According to HSE, a KCuAlF6(001) slab (#62) (top layer K, then 3 F, from the bulk band edges) has an electron affinity of 3.20 eV.
At the HSE level, an α-trisodium hexahydroaluminate(001) slab (top layer H, then 2 Na, from the bulk band edges) shows an electron affinity of 1.04 eV.
According to HSE, the (101) surface of SrNdCuS3 (Pnma) (ending in Cu over S and S, from the bulk band edges) (remark: 4f levels left out) has an electron affinity of 4.24 eV.
According to r²SCAN, an α-cupric pyrophosphate(10-1) slab (top layer O, then O (out of CuO), O (out of PO), P (out of PO), Cu (out of CuO) and O, from the bulk band edges) has an electron affinity of 6.47 eV.
According to r²SCAN, an Ag2MgGaF7(110) slab (#74) (top layer half a layer of F, then F and F, from the bulk band edges) has an electron affinity of 4.56 eV.
According to r²SCAN, a Sr3P14(010) slab (#14) (top layer half a layer of SrP2, then P, from the bulk band edges) has an electron affinity of 2.36 eV.
At the r²SCAN level, an iron trialuminide(001) slab (#136) (top layer Al, then FeAl, from the bulk band edges) shows an electron affinity of 3.47 eV.
At the HSE level, an ordered SiTe0.5Se1.5(40-1) slab (#8) (top layer Se, then Se, from the bulk band edges) shows an electron affinity of 4.09 eV.
At the r²SCAN level, an α-magnesium diphosphate(110) slab (top layer O, then 3 O, from the bulk band edges) shows an electron affinity of 1.36 eV.
According to HSE, the (001) surface of NaGdO2 (I41/amd) (ending in O over NaGd, from the bulk band edges) has an electron affinity of -0.14 eV.
According to r²SCAN, a scheelite-type hafnium orthosilicate(101) slab (#88) (top layer HfO, then O, from the bulk band edges) has an electron affinity of 1.17 eV.
According to r²SCAN, an ordered Sr0.5Ca0.5MoO4(110) slab (#119) (top layer 2 O, then SrMo, from the bulk band edges) has an electron affinity of 3.53 eV.
According to r²SCAN, the (100) surface of Nb9O21(PO4) (I-4) (ending in half a plane of O over NbO2, from the bulk band edges) has an electron affinity of 4.97 eV.
At the HSE level, a La2NiO3F2(010) slab (#66) (top layer half a layer of O, then F, from the bulk band edges) shows an electron affinity of 2.16 eV.
According to r2SCAN+U, a Sr3CaMnO6(10-11) slab (#167) (top layer Sr, then O, from the bulk band edges) has an electron affinity of 1.70 eV.
At the r2SCAN+U level, the (010) surface of BaMnF4 (Cmc21) (ending in F over F and Ba, from the bulk band edges) shows an electron affinity of 1.56 eV.
According to r²SCAN, an ordered PbZr0.25Ti0.75O3(100) slab (#107) (top layer half a layer of Pb4O4, then ZrTi3O8, from the bulk band edges) has an electron affinity of 2.93 eV.
At the HSE level, the (10-14) surface of α-B (R-3m) (ending in B over B, from the bulk band edges) shows an electron affinity of 3.33 eV.
According to HSE, the (10-10) facet of jeremejevite (Al6(BO3)5F3) (top layer half a layer of F, then 2 O, from the bulk band edges) has an electron affinity of 1.57 eV.
Experimentally, NaCl (Fm-3m) has an electron affinity of 0.5 eV (single crystal, from Ag vacuum threshold minus Ag contact barrier, internal photoemission threshold). At the HSE level, a rock salt NaCl(110) slab (top layer NaCl, then NaCl, from the bulk band edges) shows an electron affinity of 1.07 eV.
According to r²SCAN, the (0001) surface of Ba3Si6O12N2 (P-3) (ending in half a plane of Ba over Ba and 3 O, from the bulk band edges) has an electron affinity of -0.85 eV.
According to HSE, a BaCaCoN2(010) slab (#12) (top layer BaCaCoN2, then BaCaCoN2, from the bulk band edges) has an electron affinity of 2.03 eV.
At the r²SCAN level, a copper(II) niobate(001) slab (#60) (top layer O, then O and O, from the bulk band edges) shows an electron affinity of 5.44 eV.
According to r²SCAN, a Cu2MgSiSe2S2(30-1) slab (#5) (top layer CuSeS, then MgSi, from the bulk band edges) has an electron affinity of 3.78 eV.
At the r²SCAN level, a Ba4Hf3O10(001) slab (#139) (top layer O, then Ba, from the bulk band edges) shows an electron affinity of -0.18 eV.
At the HSE level, the (001) surface of Ga2AlSb3 (I-4m2) (ending in half a plane of Ga over Sb and Ga, from the bulk band edges) shows an electron affinity of 3.50 eV.
According to HSE, an orthorhombic CaGe2O5(201) slab (top layer O, then O and CaGe2O2, from the bulk band edges) has an electron affinity of 2.92 eV.
At the HSE level, the (001) surface of Nd2HgO4 (C2/m) (ending in O over Hg, from the bulk band edges) (remark: 4f levels left out) shows an electron affinity of 3.13 eV.
As measured, BaSe (cubic, Fm-3m) has an electron affinity of 0.95 eV (298 K). According to r2SCAN+rVV10, the (100) surface of rock-salt BaSe (Fm-3m) (ending in BaSe over BaSe, from the bulk band edges) has an electron affinity of 2.32 eV.
At the r2SCAN+rVV10 level, a chromium difluoride dioxide(100) slab (#14) (top layer F, then F and Cr, from the bulk band edges) shows an electron affinity of 6.05 eV.
At the r²SCAN level, a magnesium scandium sulfide thiospinel(110) slab (top layer half a layer of S, then half a layer of Sc, half a layer of S and MgScS2, from the bulk band edges) shows an electron affinity of 4.51 eV.
According to HSE, the (11-1) surface of Ba5CrN5 (C2/m) (ending in N over 2 Ba, from the bulk band edges) has an electron affinity of 2.17 eV.